2H-tungsten diselenide, Ni_{W} center | r²SCAN+rVV10 with HSE06 band edges (remark: this method missed its lab check on levels) | zero-phonon line energy E_ZPL for capture of an electron by the defect with charge 0: 0.80 eV | lattice relaxation energy for electron capture by the 0 charge state: 0.05 eV | photoluminescence linewidth at 300 K for recombination of a conduction-band electron with the defect in charge state 0: 0.12 eV
wurtzite zinc oxide [P63mc, hexagonal], Ce_{Zn} center | r²SCAN with HSE06 band edges (remark: not checked against measurements) | ZPL for capture of a valence-band hole (initial charge state +1): 1.66 eV | structural relaxation energy after a defect of charge +1 captures a hole: 0.50 eV | ⟨ħω⟩ (h⁺ capture, initial q = +1): 62 meV | lower bound on the electron–phonon coupling strength (Huang–Rhys S) for hole capture at defect charge +1: 8.0 | classical activation barrier to radiationless hole capture at a centre of charge +1: 0.68 eV | emission linewidth at 300 K for hole capture by the +1 charge state: 0.45 eV
tetragonal magnesium fluoride, Sc_{Mg} center | DD-RSH-CAM (remark: this method missed its lab check on levels) | ZPL for capture of a valence-band hole (initial charge state 0): 10.96 eV | structural relaxation energy after a defect of charge 0 captures a hole: 1.91 eV | ⟨ħω⟩ (h⁺ capture, initial q = 0): 61 meV | lower bound on the electron–phonon coupling strength (Huang–Rhys S) for hole capture at defect charge 0: 31.4 | classical activation barrier to radiationless hole capture at a centre of charge 0: 10.71 eV | emission peak energy for radiative hole capture in charge state 0: 9.05 eV
2H-tungsten disulfide, Mn_{W} center | r²SCAN+rVV10 with HSE06 band edges (remark: this method missed its lab check on levels) | ZPL for capture of a valence-band hole (initial charge state -1): 0.90 eV | structural relaxation energy after a defect of charge -1 captures a hole: 0.06 eV | emission linewidth at 300 K for hole capture by the -1 charge state: 0.13 eV
4H-silicon carbide, Cl_{C} center, on the 2b site with 4 Si neighbours at a mean 1.88 Å | DD-RSH-CAM | ZPL for capture of a valence-band hole (initial charge state +2): 1.91 eV | structural relaxation energy after a defect of charge +2 captures a hole: 0.40 eV | ⟨ħω⟩ (h⁺ capture, initial q = +2): 71 meV | lower bound on the electron–phonon coupling strength (Huang–Rhys S) for hole capture at defect charge +2: 5.7 | classical activation barrier to radiationless hole capture at a centre of charge +2: 1.40 eV | emission peak energy for radiative hole capture in charge state +2: 1.51 eV
orthorhombic ordered Hf0.5Zr0.5O2 [Cmmm, orthorhombic], Ta_{Zr} center | r²SCAN with HSE06 band edges (remark: this method missed its lab check on levels) | ZPL for capture of a valence-band hole (initial charge state 0): 4.44 eV | structural relaxation energy after a defect of charge 0 captures a hole: 1.08 eV | ⟨ħω⟩ (h⁺ capture, initial q = 0): 81 meV | lower bound on the electron–phonon coupling strength (Huang–Rhys S) for hole capture at defect charge 0: 13.4 | classical activation barrier to radiationless hole capture at a centre of charge 0: 2.62 eV | emission linewidth at 300 K for hole capture by the 0 charge state: 0.73 eV
monoclinic HfO2 [P21/c], P on O's site, on the 4e site with 3 Hf + 1 O neighbours at a mean 2.19 Å | r²SCAN with HSE06 band edges (remark: this method missed its lab check on levels) | ZPL for capture of a valence-band hole (initial charge state -1): 3.24 eV | structural relaxation energy after a defect of charge -1 captures a hole: 0.98 eV | ⟨ħω⟩ (h⁺ capture, initial q = -1): 55 meV | lower bound on the electron–phonon coupling strength (Huang–Rhys S) for hole capture at defect charge -1: 17.8 | classical activation barrier to radiationless hole capture at a centre of charge -1: 1.30 eV | emission linewidth at 300 K for hole capture by the -1 charge state: 0.62 eV
tetragonal lead titanate, Na_{Ti} center | DD-RSH-CAM (remark: a charge may not be stable) | zero-phonon line energy E_ZPL for capture of an electron by the defect with charge -2: 3.18 eV | lattice relaxation energy for electron capture by the -2 charge state: 1.09 eV | mean phonon energy E_ph for capture of an electron by the -2 charge state: 47 meV | lower bound to the Huang-Rhys S factor for electron capture at a centre in charge state -2: 23.1 | classical NMP barrier (e⁻ capture, initial charge state -2): 1.00 eV | luminescence peak if a centre of charge -2 captures an electron radiatively: 2.09 eV
α-Si3N4 [P31c], Pt on Si's site, on the 6c site with 4 N neighbours at a mean 1.74 Å | DD-RSH-CAM | ZPL for capture of a valence-band hole (initial charge state -2): 4.24 eV | structural relaxation energy after a defect of charge -2 captures a hole: 0.86 eV | ⟨ħω⟩ (h⁺ capture, initial q = -2): 80 meV | lower bound on the electron–phonon coupling strength (Huang–Rhys S) for hole capture at defect charge -2: 10.8 | classical activation barrier to radiationless hole capture at a centre of charge -2: 3.31 eV | emission peak energy for radiative hole capture in charge state -2: 3.38 eV
tetragonal perovskite barium titanate, Fe_{Ti} center | DD-RSH-CAM (remark: the perfect host is probably unstable at 0 K; this method missed its lab check on levels) | ZPL for capture of a valence-band hole (initial charge state -2): 3.31 eV | structural relaxation energy after a defect of charge -2 captures a hole: 1.06 eV | ⟨ħω⟩ (h⁺ capture, initial q = -2): 81 meV | lower bound on the electron–phonon coupling strength (Huang–Rhys S) for hole capture at defect charge -2: 13.0 | classical activation barrier to radiationless hole capture at a centre of charge -2: 1.20 eV | emission peak energy for radiative hole capture in charge state -2: 2.25 eV
alpha-alumina, Cu_{Al} center | DD-RSH-CAM (remark: this method missed its lab check on levels) | zero-phonon line energy E_ZPL for capture of an electron by the defect with charge 0: 6.66 eV | lattice relaxation energy for electron capture by the 0 charge state: 1.43 eV | mean phonon energy E_ph for capture of an electron by the 0 charge state: 89 meV | lower bound to the Huang-Rhys S factor for electron capture at a centre in charge state 0: 16.1 | classical NMP barrier (e⁻ capture, initial charge state 0): 4.78 eV | luminescence peak if a centre of charge 0 captures an electron radiatively: 5.23 eV
monoclinic ordered Ga0.125Al0.875N [Cm, monoclinic], O_{i} center, an ordered alloy | r²SCAN with HSE06 band edges (remark: a lower state may be missing) | zero-phonon line energy E_ZPL for capture of an electron by the defect with charge +1: 4.11 eV | lattice relaxation energy for electron capture by the +1 charge state: 1.35 eV | mean phonon energy E_ph for capture of an electron by the +1 charge state: 78 meV | classical NMP barrier (e⁻ capture, initial charge state +1): 1.41 eV | photoluminescence linewidth at 300 K for recombination of a conduction-band electron with the defect in charge state +1: 0.80 eV
CuAu-I Ga0.5Al0.5As, Ru_{Ga} center, an ordered alloy | HSE06 | zero-phonon line energy E_ZPL for capture of an electron by the defect with charge +1: 1.07 eV | lattice relaxation energy for electron capture by the +1 charge state: 0.18 eV | mean phonon energy E_ph for capture of an electron by the +1 charge state: 27 meV | lower bound to the Huang-Rhys S factor for electron capture at a centre in charge state +1: 6.6 | classical NMP barrier (e⁻ capture, initial charge state +1): 1.10 eV | luminescence peak if a centre of charge +1 captures an electron radiatively: 0.89 eV
ferroelectric LiNbO3 [R3c], interstitial Ti | HSE06 (remark: a lower state may be missing; the guest may have taken a host atom's site; this method missed its lab check on levels) | ZPL for capture of a valence-band hole (initial charge state +3): 3.63 eV | structural relaxation energy after a defect of charge +3 captures a hole: 1.18 eV | ⟨ħω⟩ (h⁺ capture, initial q = +3): 75 meV | lower bound on the electron–phonon coupling strength (Huang–Rhys S) for hole capture at defect charge +3: 15.8 | classical activation barrier to radiationless hole capture at a centre of charge +3: 1.26 eV | emission peak energy for radiative hole capture in charge state +3: 2.45 eV
diamond-cubic germanium, Zn_{i} center | HSE06 (remark: an unsure finite-size correction; a lower state may be missing; this method missed its lab check on levels) | ZPL for capture of a valence-band hole (initial charge state 0): 0.47 eV | structural relaxation energy after a defect of charge 0 captures a hole: 0.05 eV | emission peak energy for radiative hole capture in charge state 0: 0.43 eV | emission linewidth at 300 K for hole capture by the 0 charge state: 0.12 eV
rhombohedral indium gallium zinc oxide [R3m, rhombohedral], Be_{Ga} center | HSE06 (remark: not checked against measurements) | zero-phonon line energy E_ZPL for capture of an electron by the defect with charge 0: 1.74 eV | lattice relaxation energy for electron capture by the 0 charge state: 1.11 eV | mean phonon energy E_ph for capture of an electron by the 0 charge state: 50 meV | lower bound to the Huang-Rhys S factor for electron capture at a centre in charge state 0: 22.3 | classical NMP barrier (e⁻ capture, initial charge state 0): 0.09 eV
zinc-blende Ge0.5Si0.5, Y_{Ge} center | HSE06 (remark: not converged with the cell's size; a charge may not be stable; not checked against measurements) | zero-phonon line energy E_ZPL for capture of an electron by the defect with charge 0: 0.86 eV | lattice relaxation energy for electron capture by the 0 charge state: 0.26 eV | mean phonon energy E_ph for capture of an electron by the 0 charge state: 22 meV | lower bound to the Huang-Rhys S factor for electron capture at a centre in charge state 0: 12.0 | classical NMP barrier (e⁻ capture, initial charge state 0): 0.34 eV | luminescence peak if a centre of charge 0 captures an electron radiatively: 0.60 eV
zinc-blende indium phosphide [F-43m, cubic], Ir_{In} center | HSE06 | ZPL for capture of a valence-band hole (initial charge state 0): 0.71 eV | structural relaxation energy after a defect of charge 0 captures a hole: 0.26 eV | ⟨ħω⟩ (h⁺ capture, initial q = 0): 25 meV | lower bound on the electron–phonon coupling strength (Huang–Rhys S) for hole capture at defect charge 0: 10.4 | classical activation barrier to radiationless hole capture at a centre of charge 0: 0.20 eV | emission peak energy for radiative hole capture in charge state 0: 0.46 eV
monoclinic ZrO2 [P21/c], interstitial Cl | DD-RSH-CAM (remark: a lower state may be missing; a charge may not be stable; this method missed its lab check on levels) | zero-phonon line energy E_ZPL for capture of an electron by the defect with charge 0: 3.56 eV | lattice relaxation energy for electron capture by the 0 charge state: 1.59 eV | mean phonon energy E_ph for capture of an electron by the 0 charge state: 49 meV | lower bound to the Huang-Rhys S factor for electron capture at a centre in charge state 0: 32.2 | classical NMP barrier (e⁻ capture, initial charge state 0): 0.61 eV | luminescence peak if a centre of charge 0 captures an electron radiatively: 1.97 eV
anatase titanium dioxide [I41/amd, tetragonal], Ta_{i} center | DD-RSH-CAM (remark: a lower state may be missing; an unsure finite-size correction; this method missed its lab check on levels) | ZPL for capture of a valence-band hole (initial charge state +4): 3.90 eV | structural relaxation energy after a defect of charge +4 captures a hole: 1.29 eV | ⟨ħω⟩ (h⁺ capture, initial q = +4): 83 meV | lower bound on the electron–phonon coupling strength (Huang–Rhys S) for hole capture at defect charge +4: 15.6 | classical activation barrier to radiationless hole capture at a centre of charge +4: 1.33 eV | emission peak energy for radiative hole capture in charge state +4: 2.62 eV
tausonite (strontium titanate), Ta_{i} center | r²SCAN with HSE06 band edges + a polaron self-interaction correction (remark: a lower state may be missing; an unsure finite-size correction) | ZPL for capture of a valence-band hole (initial charge state +4): 3.16 eV | structural relaxation energy after a defect of charge +4 captures a hole: 0.85 eV | ⟨ħω⟩ (h⁺ capture, initial q = +4): 75 meV | lower bound on the electron–phonon coupling strength (Huang–Rhys S) for hole capture at defect charge +4: 11.2 | classical activation barrier to radiationless hole capture at a centre of charge +4: 1.57 eV | emission linewidth at 300 K for hole capture by the +4 charge state: 0.63 eV
HfSiO4 [I41/amd], interstitial C | r²SCAN with HSE06 band edges (remark: a lower state may be missing) | ZPL for capture of a valence-band hole (initial charge state +1): 3.64 eV | structural relaxation energy after a defect of charge +1 captures a hole: 1.92 eV | emission linewidth at 300 K for hole capture by the +1 charge state: 1.00 eV
cubic diamond (carbon), K_{i} center | r²SCAN with HSE06 band edges (remark: the carriers may be the host's own; a lower state may be missing; not converged with the cell's size) | ZPL for capture of a valence-band hole (initial charge state 0): 2.77 eV | structural relaxation energy after a defect of charge 0 captures a hole: 0.16 eV | ⟨ħω⟩ (h⁺ capture, initial q = 0): 99 meV | lower bound on the electron–phonon coupling strength (Huang–Rhys S) for hole capture at defect charge 0: 1.6 | classical activation barrier to radiationless hole capture at a centre of charge 0: 10.55 eV | emission linewidth at 300 K for hole capture by the 0 charge state: 0.30 eV
CaF2 [Fm-3m], B on Ca's site | HSE06 (remark: this method missed its lab check on levels) | ZPL for capture of a valence-band hole (initial charge state -2): 8.40 eV | structural relaxation energy after a defect of charge -2 captures a hole: 1.94 eV | ⟨ħω⟩ (h⁺ capture, initial q = -2): 78 meV | lower bound on the electron–phonon coupling strength (Huang–Rhys S) for hole capture at defect charge -2: 24.9 | classical activation barrier to radiationless hole capture at a centre of charge -2: 5.38 eV | emission peak energy for radiative hole capture in charge state -2: 6.46 eV